Calculated properties

clean Ru(0001), reaction [C2H5O]* + Ru(EtCp)2 → EtCp* + [C2H5O]Ru(EtCp) (Ru(EtCp)2 = bis(ethylcyclopentadienyl)ruthenium) at a full inhibitor layer of ethanol (bound by EtOH → C2H5O* + ½ H2; 5.7 per nm²), 1.57 nm² supercell by optB88-vdW//r2SCAN+rVV10 (remark: not checked against measurements; the separated products may be too high) → reaction energy from the separated reactants to the separated products 2.67 eV